Relaxed structures from a DFT study of these cases:
- a (110) superlattice of perovskite SrTiO3 and CaTiO3; 1 and 3 cation planes in turn, stress-free
- perovskite CaTiO3; stress-free

They can include metastable forms, forms that only their symmetry keeps from distorting, and reference structures, such as a clean host or a free molecule. Many lattices were held, and may come from another functional. Learned potentials proposed many of the starting structures, and made any amorphous part.

A crystal, started in the perovskite structure (12 Ca, 48 O, 4 Sr and 16 Ti atoms), loosely relaxed in PBEsol with the lattice free:
80
Lattice="0.0001 -0.0003 7.6413 7.6166 7.6425 -0.0002 -7.6934 7.7193 -0.0004" pbc="T T T"
O -1.687 2.207 0.002
Ca 3.586 3.945 0.006
Ca -0.158 3.96 0.005
O -2.04 5.499 0.001
O 2.236 6.005 -0.001
O -5.533 6.066 0.001
Sr 7.525 7.711 0.003
Ca -4.005 7.82 0.005
Ca -0.261 7.804 0.006
Ca 3.685 7.799 0.006
O 1.667 9.213 0.001
O -5.887 9.359 0.001
O -1.61 9.864 -0.001
Sr 3.678 11.571 0.003
Ca -0.161 11.658 0.006
O -2.18 13.073 0
O 1.584 3.877 1.581
O -2.263 7.737 1.581
O 5.442 7.652 1.625
O 1.595 11.512 1.625
O -0.019 6.132 1.652
O 3.774 9.801 1.703
O -3.866 9.992 1.652
O -0.073 13.661 1.703
Ti 1.86 5.712 1.916
Ti -1.909 5.771 1.923
Ti 1.841 9.499 1.933
Ti 5.675 9.52 1.908
Ti -5.756 9.631 1.922
Ti -1.987 9.572 1.916
Ti -2.005 13.358 1.932
Ti 1.828 13.38 1.908
O 0 1.74 2.125
O -3.847 5.6 2.125
O -1.664 3.9 2.196
O 3.791 5.422 2.186
O 2.191 7.665 2.241
O -5.51 7.76 2.196
O -0.056 9.281 2.185
O -1.656 11.524 2.241
O 2.097 2.322 3.822
Ca 0.08 3.647 3.827
Sr -3.743 3.776 3.824
O 1.526 5.518 3.82
O 5.821 6.041 3.821
O -1.75 6.181 3.822
Ca -3.766 7.507 3.827
Ca 0.156 7.54 3.826
Ca 3.922 7.464 3.826
Sr -7.589 7.636 3.824
O 5.452 9.319 3.822
O -2.321 9.378 3.82
O 1.974 9.901 3.821
Ca 0.075 11.324 3.825
Ca -3.691 11.399 3.826
O 1.605 13.179 3.822
O -1.664 3.9 5.449
O 2.189 7.665 5.401
O -5.511 7.76 5.448
O -1.658 11.525 5.401
O 0 1.74 5.52
O 3.791 5.424 5.456
O -3.847 5.6 5.519
O -0.056 9.284 5.456
Ti -1.912 5.771 5.731
Ti 1.838 9.499 5.722
Ti 5.673 9.522 5.743
Ti -5.759 9.63 5.731
Ti -2.008 13.358 5.721
Ti 1.827 13.382 5.743
Ti 1.861 5.718 5.751
Ti -1.985 9.578 5.751
O 3.773 9.801 5.941
O -0.073 13.661 5.94
O -0.019 6.135 5.99
O 5.441 7.652 6.02
O -3.866 9.994 5.99
O 1.594 11.511 6.02
O 1.582 3.878 6.061
O -2.265 7.738 6.061

A crystal, started in the perovskite structure (Ca3SrTi4O12), relaxed in PBEsol with the lattice free:
{"group": "Pcc2", "cell": {"a": 10.793, "b": 10.803, "c": 7.755}, "sites": [["Ca", "2c", 0.5, 0, 0.0226], ["Ca", "2d", 0.5, 0.5, 0.4767], ["Ca", "4e", 0.2461, 0.2504, 0.9974], ["Ca", "4e", 0.2477, 0.2512, 0.5473], ["O", "4e", 0.0323, 0.2499, 0.4897], ["O", "4e", 0.1121, 0.1118, 0.2093], ["O", "4e", 0.1131, 0.3875, 0.7649], ["O", "4e", 0.1388, 0.3639, 0.202], ["O", "4e", 0.1418, 0.1384, 0.7762], ["O", "4e", 0.2545, 0.0381, 0.4885], ["O", "4e", 0.2556, 0.4645, 0.4887], ["O", "4e", 0.359, 0.3559, 0.7834], ["O", "4e", 0.3636, 0.139, 0.1867], ["O", "4e", 0.396, 0.1049, 0.7712], ["O", "4e", 0.3972, 0.3966, 0.204], ["O", "4e", 0.4591, 0.2513, 0.4874], ["Sr", "2a", 0, 0, 0.4802], ["Sr", "2b", 0, 0.5, 0.0107], ["Ti", "4e", 0.005, 0.2503, 0.2545], ["Ti", "4e", 0.2543, 0.4961, 0.2554], ["Ti", "4e", 0.2551, 0.0059, 0.2567], ["Ti", "4e", 0.4948, 0.2493, 0.2576]]}

A crystal, started in the perovskite structure (Ca3SrTi4O12), relaxed in r2SCAN+rVV10 with the lattice free:
{"group": "Pcc2", "cell": {"a": 10.815, "b": 10.825, "c": 7.749}, "sites": [["Ca", "2c", 0.5, 0, 0.0211], ["Ca", "2d", 0.5, 0.5, 0.4768], ["Ca", "4e", 0.2462, 0.2506, 0.997], ["Ca", "4e", 0.2475, 0.2513, 0.5429], ["O", "4e", 0.031, 0.2499, 0.4902], ["O", "4e", 0.1127, 0.1124, 0.2108], ["O", "4e", 0.1137, 0.3869, 0.765], ["O", "4e", 0.1388, 0.3639, 0.2047], ["O", "4e", 0.1414, 0.138, 0.7752], ["O", "4e", 0.2548, 0.0372, 0.489], ["O", "4e", 0.2557, 0.4656, 0.4892], ["O", "4e", 0.3595, 0.3564, 0.7828], ["O", "4e", 0.3635, 0.1391, 0.1888], ["O", "4e", 0.3956, 0.1052, 0.772], ["O", "4e", 0.3966, 0.396, 0.205], ["O", "4e", 0.4598, 0.2511, 0.4878], ["Sr", "2a", 0, 0, 0.4813], ["Sr", "2b", 0, 0.5, 0.0095], ["Ti", "4e", 0.0046, 0.2501, 0.2538], ["Ti", "4e", 0.2545, 0.4965, 0.2545], ["Ti", "4e", 0.2551, 0.0055, 0.2561], ["Ti", "4e", 0.4952, 0.2493, 0.257]]}

A crystal, started in the perovskite structure (Ca3SrTi4O12), relaxed in LDA with the lattice free:
{"group": "Pcc2", "cell": {"a": 10.699, "b": 10.709, "c": 7.652}, "sites": [["Ca", "2c", 0.5, 0, 0.0221], ["Ca", "2d", 0.5, 0.5, 0.4739], ["Ca", "4e", 0.2453, 0.2504, 0.9969], ["Ca", "4e", 0.2475, 0.2514, 0.5458], ["O", "4e", 0.0324, 0.2498, 0.4913], ["O", "4e", 0.1118, 0.1112, 0.2093], ["O", "4e", 0.1128, 0.3877, 0.7658], ["O", "4e", 0.1393, 0.3636, 0.2027], ["O", "4e", 0.1424, 0.1389, 0.777], ["O", "4e", 0.2547, 0.0385, 0.4901], ["O", "4e", 0.2559, 0.4643, 0.4904], ["O", "4e", 0.3582, 0.3549, 0.7849], ["O", "4e", 0.3631, 0.1397, 0.186], ["O", "4e", 0.3972, 0.1038, 0.7727], ["O", "4e", 0.3987, 0.3979, 0.2046], ["O", "4e", 0.4585, 0.2514, 0.4891], ["Sr", "2a", 0, 0, 0.4785], ["Sr", "2b", 0, 0.5, 0.0104], ["Ti", "4e", 0.0045, 0.2502, 0.2527], ["Ti", "4e", 0.2547, 0.4966, 0.2535], ["Ti", "4e", 0.2554, 0.0056, 0.2549], ["Ti", "4e", 0.4952, 0.2493, 0.256]]}
